Calculated properties

Within r²SCAN, Ti3NbV8 (space group R3m) is found to have a m(Nb) of -0.08 Bohr magnetons. Within r²SCAN+rVV10 shifted to the HSE06 gap, the cesium lithium cerium chloride CsLiCeCl6 (space group #163) is found to have an ordinary-ray index of refraction at a wavelength of 589 nm of 1.77 and a refractive index along the c axis at 589 nm of 1.74. Within r²SCAN+U, Co<sub>2</sub>O<sub>6</sub>RaSr (space group Amm2, No. 38) is found to have an effective electron mass in the a direction of 7.0 mₑ. Within r²SCAN+U, Cl<sub>6</sub>KTlU (space group P-31c, No. 163) is found to have a formation energy relative to the convex hull of 19 meV/atom and a theoretical density of 3.62 g/cm^3. Within r²SCAN, Fe<sub>2</sub>GaSc (space group Pmma, No. 51) is found to have an absolute value of the nuclear quadrupole coupling constant of gallium of 25.1 MHz and a highest Ga NQR frequency of 12.6 MHz. Within r²SCAN+rVV10, C<sub>26</sub>H<sub>16</sub>CuN<sub>4</sub>O<sub>4</sub> (space group P-1, No. 2) is found to have a spacing between the uppermost valence band and the next one of like spin of 0.79 eV and a splitting between the highest spin-up and highest spin-down valence states of 0.67 eV. Within r²SCAN, Na2Cd2IrO6 (space group C2/m) is found to have an effective hole mass along a direction 2° from the a axis of 1.4 mₑ, a hole effective mass along b of 3.5 mₑ and a hole effective mass at 2° from the normal to the ab plane of 9.2 mₑ. Within r²SCAN, CuSO4 (space group P-1) is found to have a formation energy relative to the convex hull of 18 meV/atom, a cohesive energy E<sub>c</sub> of 4.24 eV atom⁻¹ and a theoretical density of 3.54 g/cm^3. In the lab, CuSO4 (Pnma) shows a cohesive energy of 2385.2 kJ/mol (298.15 K, atomisation enthalpy at 298 K). In the lab, CuSO4 (chalcocyanite, Pnma) shows a density of 3.902 g/cm³ (synthetic, from X-ray cell). Within r²SCAN+rVV10 shifted to the HSE06 gap, C<sub>4</sub>H<sub>6</sub>N<sub>11</sub>NaO<sub>2</sub> (space group C2/c, No. 15) is found to have a long-wavelength refractive index of 1.73, a high-frequency dielectric constant of 2.98, a n at 589 nm of 1.77, a birefringence Δn at long wavelengths of 0.471, an optical birefringence at 589 nm of 0.525 and an Abbe value of 24. CaPuO4 (space group R-3m) was studied in r²SCAN, where its magnetization equals 0.31 T. CH5N7O3 (space group C2/c) was studied in r²SCAN+rVV10, where its splitting of the top two valence bands equals 0.00 eV. NbTaW (space group Cmcm, No. 63) was studied in r²SCAN, where its perceptual lightness L* equals 78, its a* (CIELAB colour) equals 1, its b* (CIELAB color) equals 1 and its CIELAB chroma C* equals 2.